Computed values

Compound; Symmetry; System; Functional; Remark; Result; expt.
In3PSb2; Imm2, no. 44; (010) slab, d_slab = 20.1 Å; DFT-PBEsol; -; surface formation energy 0.45 J/m2; -
ordered In0.8Ga0.2Sb; Imm2, no. 44; -; PBEsol+D3(BJ); -; formation enthalpy -0.01 eV/atom; -
SnGe2; Imm2; -; DFT-PBE; -; formation enthalpy 0.03 eV/atom; -
Mg3Au; P-3c1, no. 165; (0001) slab, d_slab = 12.9 Å; DFT-PBE; -; density of states N(E) averaged over approximately EF ± 0.2 eV 0.334 states/eV per atom; -
TaWS3Te; P3m1, no. 156; -; DFT-PBE; -; density of states N(E) averaged over approximately EF ± 0.4 eV 0.390 states/eV per atom; -
ordered AgIn0.5Ga0.5S2; I-4, no. 82; neutral vacant In site, supercell size: 32 atoms, reference: pure elements; SCAN; doubtful: it includes the strain energy of another functional's geometry; defect formation enthalpy ΔHf 4.78 eV; -
silicon carbide (SiC); P63/mmc, no. 194; (10-10) slab, d_slab = 9.9 Å; WC; -; calculated VBM–CBM gap 0.00 eV; bulk SiC (2H, P63mc): band gap = 3.3 eV (298 K, indirect, approximate)
ordered Ta0.75Nb0.25S2; -; 2D sheet; PET-OMat-S (machine-learned potential); doubtful: the cell and its end members may not have kept one structure; ΔE_mix vs. isostructural 2D TaS2 and 2D NbS2 -3.031 meV per atom; -
M'-YTaO4; P2/c; (010) surface, 5.5 Å film; DFT-PBE; -; surface formation energy 0.53 J/m2; -
ordered Ge0.5Si2.5P2N2; Pm, no. 6; -; LAK; -; density of states N(E) averaged over approximately EF ± 0.4 eV 0.061 states/eV per atom; -
BaLi2GeSe4; I-42m; -; r2SCAN+D3(BJ)-ATM; -; θD from elastic constants 240.6 K; -
yttria (Y2O3); R-3c, no. 167; (0001) slab, d_slab = 10.0 Å; DFT (LDA); -; surface formation energy 1.78 J/m2; Y2O3 (cubic, Ia-3): mean surface energy = 1.66 J/m² (surface enthalpy)